Within PBEsol, the (1 0 1) facet of tetragonal Au3Ca2Sr (P4/mmm, no. 123) (t_film = 10.3 Å) is found to have a DOS near EF (about ±0.2 eV) of 0.639 states/eV per atom.

Within PBEsol, the (1 1 0) facet of Heusler SnNi2Hf (t_film = 4.4 Å) is found to have a DOS near EF (about ±0.2 eV) of 0.821 states/eV per atom.

The (0 0 1) facet of tetragonal tantalum diarsenide (TaAs2) (I4/mmm, no. 139) (t_film = 8.5 Å) was studied in HSE06, where its DOS near EF (about ±0.2 eV) equals 0.442 states/eV per atom.

The (10-10) facet of hexagonal IrRu3 (P6_3/mmc, no. 194) (t_film = 9.3 Å) was studied in r2SCAN (remark: doubtful), where its DOS near EF (about ±0.2 eV) equals 1.294 states/eV per atom.

Within HSE06, the (3 1 1) facet of cubic Sn2Ir (Fm-3m, no. 225) (t_film = 5.7 Å) is found to have a DOS near EF (about ±0.2 eV) of 0.425 states/eV per atom.

Within r2SCAN, a (010) thin film of Au4PdSc (roughly 9 angstroms thick, using the ordered phase's crystallographic axes) is found to have a DOS near EF (about ±0.2 eV) of 0.488 states/eV per atom.

Within r2SCAN, tetragonal Zn3PtBa (I4mm, no. 107) is found to have a DOS near EF (about ±0.2 eV) of 0.474 states/eV per atom.

The (11-20) facet of trigonal Ir2HfSc2 (P-3m1, no. 164) (t_film = 8.9 Å) was studied in PBEsol, where its DOS near EF (about ±0.2 eV) equals 0.839 states/eV per atom.

Within HISS, the (101) surface of Sr2Cu (I4/mcm) (10.3 Å film) is found to have a DOS near EF (about ±0.2 eV) of 0.718 states/eV per atom.

Within BEEF-vdW, tetragonal Cu3Ag (P4/mmm, no. 123) is found to have a DOS near EF (about ±0.2 eV) of 0.284 states/eV per atom.

A (0001) thin film of CuAg4 (slab thickness ca. 11 Å, Miller indices {111} in the underlying cubic lattice, Pd substitution at the outermost Ag positions) was studied in r2SCAN, where its DOS near EF (about ±0.2 eV) equals 0.469 states/eV per atom.

HfTa3C2As2 (P3m1) was studied in r2SCAN, where its DOS near EF (about ±0.2 eV) equals 0.243 states/eV per atom.

Within HISS, the (10-10) surface of Y6GaAs2 (P-62m) (20.3 Å film) is found to have a DOS near EF (about ±0.2 eV) of 0.645 states/eV per atom.

The (0 0 1) facet of monoclinic Cu2Y3Mg4 (C2/m, no. 12) (t_film = 7.6 Å) was studied in MS1 (remark: doubtful), where its DOS near EF (about ±0.2 eV) equals 0.722 states/eV per atom.

tetragonal Ag4CoSc5 (P4/mmm, no. 123) was studied in BEEF-vdW, where its DOS near EF (about ±0.2 eV) equals 0.892 states/eV per atom, its spin polarization near EF equals 1.95 % and its largest atomic spin magnetic moment equals 0.983 Bohr magnetons.

Within PBEsol, cubic BiCuCa (F-43m, no. 216) is found to have a DOS near EF (about ±0.2 eV) of 0.075 states/eV per atom, a G_Hill of 34.16 GPa, a Hill Young's modulus EH of 84.85 GPa, a C11 of 107.3 GPa, a C12 of 28.50 GPa and a C44 of 31.05 GPa.